1. amorphous Si3N4 with 4.3 NH2 and 4.3 NH per 100 Å² of surface, reaction RuO4 → RuO4* (in which the surface's Si-N bond parts) at a full inhibitor layer of acetic acid (bound by AcOH + NH2* → C2H3O2* + NH3; 4.3 per nm²), supercell area 1.16 nm², p_gas = 10 Pa: transition-state theory on HSE06-D3(BJ)//r2SCAN+rVV10 (remark: not checked against measurements; from a constrained structure, not a true saddle; its edge-sharing tetrahedra may be unusually reactive; its electronic state is in doubt; one patch of a glass that a learned potential made; the slab has a lower form; with estimated vibrations) log10 of the rate constant of the reaction from the adsorbed state in s⁻¹ (250 °C) -24.3
2. α-cristobalite SiO2(101) with 4.9 Si-H per nm², reaction HfCl4 → HfCl3* + Cl* (opening one of the surface's Si-O bonds), 1.63 nm² cell, gas at 10 Pa: transition-state theory on optB88-vdW//r2SCAN+rVV10 (remark: r2SCAN+rVV10 missed its lab check on sticking probabilities; with estimated vibrations) log10 of the rate constant of the reaction from the adsorbed state in s⁻¹ (250 °C) -3.1
3. amorphous HfO2 with 6.7 OH per nm², reaction O-H* + HfCp2Me2 → O-Hf(C5H5)Me2* + CpH (HfCp2Me2 = bis(cyclopentadienyl)dimethylhafnium) at a full inhibitor layer of trimethoxy(propyl)silane (bound by Si(nPr)(OMe)3 + H* → SiC5H13O2* + CH4O; 2.5 per nm²), 1.19 nm² cell, gas at 10 Pa: transition-state theory on rev-vdW-DF2//r2SCAN+rVV10 (remark: not checked against measurements; from a constrained structure, not a true saddle; one patch of a glass that a learned potential made; other bonds change too; with estimated vibrations) log10 of the rate constant of the reaction from the adsorbed state in s⁻¹ (250 °C) -27.8